DFT results

## BaZn2GaAl (I-4m2)
r²SCAN results
energy of formation: -0.31 eV per atom

## ZrSnBi (P4/nmm)
r2SCAN+rVV10 results
energy of formation: -0.45 eV per atom

## Dy2Hf2Mo7O28 (C2/c)
r²SCAN results
energy of formation: -2.64 eV per atom

## V2Ru3Ge2 (R3m)
r²SCAN results
energy of formation: -0.41 eV per atom